First-principles data

formula & symmetry & case & functional & result & expt. \\
\hline
NbRuSi & P-62m & - & WC & calculated band gap 0.00 eV & NbRuSi (TiFeSi type, oI36, Ima2): band gap = 0 eV (a metal, no gap) \\
WP$_{2}$ & C2/m & +3.38% shear strain between [010] and [100] & PBEsol & N(E) within ~0.2 eV of E$_{F}$ 0.273 states/eV per atom; strain energy E$_{s}$ 6.170 meV atom⁻¹; stress in shear 4.054 GPa & - \\
Al2S3 & C2/c & - & PBE0 & calculated lowest direct band-gap energy E$_{dir}$ 2.915 eV & Al2S3 (α, P61): band gap = 4.1 eV (300 K) \\
Hg$_{6}$NbZr & Amm2 & - & PBEsol & N(E) within ~0.4 eV of E$_{F}$ 0.637 states/eV per atom & - \\